ScInO₃ (No. 10) was studied in DFT-PBEsol, where its E_form equals -2.3 eV/atom. Within rVV10, Nb5Se2 (I4/mmm) is found to have an E_form of -0.4 eV/atom. Within PET-OMat-S (machine-learned potential), MoPt₃NiSi₇ (No. 25) is found to have an E_form of -0.3 eV/atom. Li₂Sn₂Se₃ (No. 12) was studied in optB88-vdW, where its E_form equals -0.9 eV/atom. Within WC, MgZn₃Hf₄N₈ (No. 5) (remark: doubtful: it includes the strain energy of another functional's geometry) is found to have an E_form of -1.3 eV/atom. Co₂Ag₃Cu₂ (No. 12) was studied in DFT (LDA) (remark: doubtful: it includes the strain energy of another functional's geometry), where its E_form equals 0.3 eV/atom. Within DFT-r2SCAN, Rb₃NbCO₈ (No. 8) is found to have an E_form of -1.9 eV/atom. Within DFT-PBEsol, Mn3CoPt4 (C2/m) (remark: not the ground state) is found to have an E_form of -0.2 eV/atom. Within optB88-vdW, TiAu₆Sn (No. 12) (remark: doubtful: it includes the strain energy of another functional's geometry) is found to have an E_form of -0.1 eV/atom. Within GAM, LiNbRuSi (No. 216) is found to have an E_form of -0.4 eV/atom. Within MS1, Ti₆TeS (No. 38) (Amm2 order with 67% unlike pairs) (remark: doubtful: it includes the strain energy of another functional's geometry) is found to have an E_form of -0.6 eV/atom. Within DFT-PBEsol, MnNi₂Bi₃S₆ (No. 12) is found to have an E_form of -0.4 eV/atom. CrRuFe₂P₄ (No. 6) was studied in DFT-HSE06 (remark: doubtful: it includes the strain energy of another functional's geometry), where its E_form equals -0.3 eV/atom. Within rev-vdW-DF2, CeRuBiO (P4/nmm) (remark: doubtful: it includes the strain energy of another functional's geometry) is found to have an E_form of -1.5 eV/atom. Within DFT-PBEsol, Fe₂CrCSn (No. 123) is found to have an E_form of 0.0 eV/atom. Co3Zn2Pb (P-3m1) was studied in PET-OMat-S (machine-learned potential), where its E_form equals 0.2 eV/atom.